α-cristobalite SiO₂(101) surface with 4.9 single silanol groups per nm², N atom (in C6H16HfN2O; bonded to 2 C and Hf; N-C 1.44 to 1.45 Å, N-Hf 2.16 Å) of the adsorbed product of the step O-Hf(NEtMe)3* + O → O-HfO(NEtMe)2* + NEtMe (earlier: Hf(NEtMe)4 binds at O-H and loses NEtMe as HNEtMe), coverage 0.61 per nm² by r2SCAN ΔSCF on r2SCAN+rVV10 geometries (remark: its lab check passed, but had no case like this; the product may have lower forms; less sure, as electrons probably drifted into a level that the hole pulls down; about the mean of a spin-split line) => BE(N 1s) relative to E_vac of the surface prior to adsorption (single-line experimental calibration) 403.74 eV
clean Cu(111) surface, N atom (bonded to C and W, and to Cu of the surface) of intact adsorbed W(NtBu)2(NMe2)2, coverage 0.67 per nm² by r2SCAN ΔSCF on r2SCAN+rVV10 geometries (remark: its lab check passed, but had no case like this) => N 1s core-level binding energy relative to EF (calibrated against one experimental peak) 397.57 eV
fluorinated (001)-oriented m-HfO₂ slab with 7.6 bridge-bonded F atoms per nm², N atom (bonded to 2 C and Si, and to Hf of the surface) of intact adsorbed SiMe2(NMe2)2, coverage 0.95 per nm² by HSE06 ΔSCF on r2SCAN+rVV10 geometries (remark: its lab check passed, but had no case like this; one of several forms of this termination; the surface is metastable, as it has a lower form) => BE(N 1s) relative to E_vac of the surface prior to adsorption (single-line experimental calibration) 404.70 eV
bare θ-TaN(0001), ending in Ta, N atom (in C2H6N; bonded to 2 C, and to 3 Ta of the surface) of reacted SiMe2(NMe2)2 (split into C4H12NSi (on Ta) and C2H6N (on Ta)), coverage 1.12 per nm² by r2SCAN ΔSCF on r2SCAN+rVV10 geometries (remark: its lab check passed, but had no case like this; the surface is metastable, as it has a lower form; other products may be lower) => N 1s core-level binding energy relative to EF (calibrated against one experimental peak) 399.37 eV, N 1s binding energy shift relative to the substrate peak 1.47 eV, N 1s initial-state shift vs. the substrate line 1.22 eV, screening component of the substrate-referenced nitrogen 1s binding-energy shift 0.25 eV
pristine (0001) facet of β-phase Si₃N₄, surface N atom (bonded to 2 Si, and to Si of the adsorbate; 0.1 Å below the adsorbate-free surface's top heavy atom) beside reacted SiMe2(NMe2)2 (split into C6H17N2Si (on N and Si) and H (on N)), coverage 0.67 per nm² by HSE06 ΔSCF on r2SCAN+rVV10 geometries (remark: its lab check passed, but had no case like this; the surface is metastable, as it has a lower form; other products may be lower) => BE(N 1s) relative to E_vac of the surface prior to adsorption (single-line experimental calibration) 403.22 eV, N 1s binding energy shift relative to the substrate peak 0.56 eV
AlN(101̄0) fully covered with Al-NH₂ and N-H groups (one NH₂ per top Al, one H per top N), surface N atom (bonded to H and Al, and to Si of the adsorbate; accepting an H bond from N; level with the adsorbate-free surface's top heavy atom) beside the adsorbed product of the step N-H* + SiCl4 → N-SiCl3* + HCl, coverage 1.08 per nm² by HSE06 ΔSCF on r2SCAN+rVV10 geometries (remark: its lab check passed, but had no case like this; the product may have lower forms) => BE(N 1s) relative to E_vac of the surface prior to adsorption (single-line experimental calibration) 401.04 eV, N 1s binding energy shift relative to the substrate peak 0.10 eV
GaN(10-10), with one OH on each top Ga and one H on each top N, N atom (in C8H25HfN4; bonded to 2 C and Hf; one of 3 alike) of reacted Hf(NMe2)4 (split into C6H18HfN3 (on O) and C2H7N (with H from the slab, with no bond to the surface)), coverage 1.01 per nm² by r2SCAN ΔSCF on r2SCAN+rVV10 geometries (remark: its lab check passed, but had no case like this; other products may be lower) => BE(N 1s) relative to E_vac of the surface prior to adsorption (single-line experimental calibration) 401.57 eV, N 1s binding energy shift relative to the substrate peak -0.60 eV, N 1s initial-state shift vs. the substrate line -1.68 eV, screening component of the substrate-referenced nitrogen 1s binding-energy shift 1.08 eV
p(2×2) asymmetric-dimer reconstruction of clean Ge(100), N atom (in C8H24N4Ta; bonded to 2 C and Ta; N-C 1.44 to 1.46 Å, N-Ta 2.00 Å; one of 3 alike) of reacted Ta(NMe2)5 (split into C8H24N4Ta (on Ge) and C2H6N (on Ge)), coverage 0.78 per nm² by PBEsol ΔSCF on r2SCAN+rVV10 geometries (remark: its lab check passed, but had no case like this; other products may be lower) => BE(N 1s) relative to E_vac of the surface prior to adsorption (single-line experimental calibration) 403.17 eV
α-Al₂O₃(0001) after hydroxylation, with 5.1 OH/nm² in terminal and 5.1 OH/nm² in bridging positions, N atom (in NH4, which has no bond to the surface; bonded to 4 H; donating 5 H bonds to O) of reacted NH3 (turned into NH4 (with H from the slab, with no bond to the surface)), coverage 0.73 per nm² by PBEsol ΔSCF on r2SCAN+rVV10 geometries (remark: other products may be lower) => BE(N 1s) relative to E_vac of the surface prior to adsorption (single-line experimental calibration) 406.76 eV
clean Ir(111) surface, N atom (bonded to C and W) of intact adsorbed W(NtBu)2(NMe2)2, coverage 0.63 per nm² by RPBE ΔSCF on r2SCAN+rVV10 geometries (remark: its lab check passed, but had no case like this; a charge-transfer final state, so the main line may lie higher) => N 1s core-level binding energy relative to EF (calibrated against one experimental peak) 396.67 eV
hydroxyl-covered monoclinic ZrO₂(1̄11) with a bridging OH density of 4.5 × 10¹⁴ cm⁻², N atom (bonded to H, C and N; donating an H bond to O) of intact adsorbed 1,2,4-triazole, coverage 0.75 per nm² by r2SCAN ΔSCF on r2SCAN+rVV10 geometries (remark: its lab check passed, but had no case like this) => BE(N 1s) relative to E_vac of the surface prior to adsorption (single-line experimental calibration) 406.22 eV